Calculated properties

Within r2SCAN+rVV10, Sr2Au2SbAs (space group P-6m2) is found to have a mean Bader charge (Sr) of 1.46 e, a mean Bader charge (Au) of -0.81 e, a mean Bader charge (Sb) of -0.50 e and a mean Bader charge (As) of -0.81 e. MgPd2Al9 (space group I4_1/amd) was studied in DFT-r2SCAN, where its mean Bader charge (Mg) equals 1.47 e, its mean Bader charge (Pd) equals -3.41 e and its mean Bader charge (Al) equals 0.59 e.